Simulation summary

With r2SCAN+rVV10, we obtain for a free-standing (001) slab of polar orthorhombic (Pca21) HfO2 with 6 cation layers (polar axis c, 1×2 cell, with 3 × (OH⁻ added on the positive face and H⁺ added on the negative face) per 52 Å² cell) (remark: not checked against measurements; includes the effect of the field from its faces' net charge) a surface excess energy per unit area relative to the parent crystal and gaseous H2O at 0 K, averaged over both sides of 1.055 J m⁻² and a relative energy ΔE taking the bulk m-phase (P21/c) and isolated H2O at 0 K as zero of 332.4 meV per cation.